DFT results

According to PET-OMat-S (machine-learned potential), Ag3Cu2NiSn2 (R3m) (at 8 GPa) has an average volume per atom of 16 Å^3/atom.

At the SevenNet-0 (machine-learned potential) level, ZrTaCoNi₃ (Cc, monoclinic) shows a Voigt–Reuss–Hill shear modulus of 51.23 GPa, an E_Hill of 141.3 GPa, a highest Gamma-point phonon wavenumber of the calculated cell of 335.6 cm-1, an energy difference ΔE with respect to the R3m ordered configuration of -1.553 meV per atom, a Poisson's ratio from the Hill-averaged bulk and shear moduli of 0.379 and a longitudinal sound velocity v_l (polycrystalline) of 5.005 km s⁻¹.

At the HSE06+D3(BJ) level, NbPt₂SSe₅ (P3m1, trigonal) (at a pressure of 2 GPa) shows a density of electronic states g(E) within roughly 0.2 eV on either side of the Fermi level of 0.212 states/eV per atom.

At the GGA-PBEsol level, Cu₂CdSnS₂Se₂ (P1, triclinic) (ordering with P1 symmetry, 67% of pairs unlike) (remark: doubtful: the gap is so narrow that the bands may be crossed or inverted) shows a computed VBM–CBM gap of 0.0 eV.

At the PBEsol+D3 level, AgCd₂AlSe₄ (Cm, monoclinic) shows an average volume per atom of 25 Å^3/atom.

At the PET-OMAD-S (machine-learned potential) level, PtPd₈ (I4/mmm, tetragonal) shows an average volume per atom of 15 Å^3/atom.

At the GGA-PBEsol level, Eu₄Sb₂O (I4/mmm, tetragonal) shows a magnetization M of 4.0 μB per atom.

At the HSE06+D3 level, C4S6 (P21/c) (-3% biaxial strain in the (010) plane, other dimensions held) shows an average distance from each atom to its closest neighbor of 1.615 Å, a minimum distance from S to its nearest neighbors of 1.640 Å and a longest S–neighbour distance in the first coordination sphere of 1.720 Å.